With DFT-r2SCAN, we obtain for O-deficient site (V_O) with 2 H added, close to the a-Al₂O₃/a-InGaZn₄O₇ interface (2.2 Å deep in a-InGaZn₄O₇, measured from interface 1) (remark: one site in one model; the glass itself may hold the carrier; the passivant doesn't stay bonded at the defect; includes a wider rearrangement of the stack; the same calculation in HSE06 missed its lab check) an ε(+4/+2) − E_VBM, a-InGaZn₄O₇ of 0.77 eV.

With DFT-HSE06, we obtain for interstitial O near the interface of amorphous HfO2 on amorphous InGaZn4O7 (1.2 Å into the amorphous HfO2 from interface 1, bonded to 2 O at charge +2, bonded to 2 Hf + 1 Zn at charge -2) (remark: one site in one model; the defect moves or rebonds away from this site; its depth differs with its charge; this method missed its lab check) an ε(+2/0) − E_VBM, a-InGaZn₄O₇ of 1.02 eV, a (+2/0) charge transition level below the CBM of amorphous InGaZn₄O₇ of 1.46 eV, an ε(+2/0) − E_VBM, a-HfO₂ of 0.76 eV and a (+2/0) charge transition level below the CBM of amorphous HfO₂ of 4.80 eV.